We ran DFT (PBEsol) on NiPd2Fe (P4/mmm) (remark: without LO-TO splitting) and found that its top zone-centre optical mode is 238 1/cm.
We ran EAM (force field) on MoAu2 (Cmcm) (remark: without LO-TO splitting) and found that its top zone-centre optical mode is 159 1/cm.
When CaMnCl6 (R-3) is calculated with DFT (PBEsol) (remark: without LO-TO splitting), the top zone-centre optical mode is 321 1/cm.
When Mn4Rh4Ir3PtSi4 (P-43m) is calculated with MACE-MPA-0 (machine-learned potential) (remark: without LO-TO splitting), the top zone-centre optical mode is 329 1/cm.
We ran r2SCAN+rVV10 on Fe3SnTe2 (P6_3/mmc) (remark: without LO-TO splitting) and found that its top zone-centre optical mode is 280 1/cm.
When Y4TiSb5 (I4/m) is calculated with MACE-MPA-0 (machine-learned potential) (remark: without LO-TO splitting), the top zone-centre optical mode is 172 1/cm.
We ran hybrid DFT (HSE06) on Mg3LaSc2 (P4/mmm) (remark: without LO-TO splitting) and found that its top zone-centre optical mode is 266 1/cm.
We ran PET-OMAD-S (machine-learned potential) on Mg4SnSe2Te3 (R3m) (remark: without LO-TO splitting) and found that its top zone-centre optical mode is 282 1/cm.
We ran DFT (PBEsol) on Ba2Pd6SiAs (R-3m) (remark: without LO-TO splitting) and found that its top zone-centre optical mode is 426 1/cm.
When FeGaSi2 (Cmcm) is calculated with SevenNet-0 (machine-learned potential) (remark: without LO-TO splitting), the top zone-centre optical mode is 324 1/cm.
We ran DFT (PBEsol) on Ti6Sn2As (P-62m) (remark: without LO-TO splitting) and found that its top zone-centre optical mode is 331 1/cm.
We ran PET-OMat-S (machine-learned potential) on KB3S5 (P1) (remark: without LO-TO splitting) and found that its top zone-centre optical mode is 945 1/cm.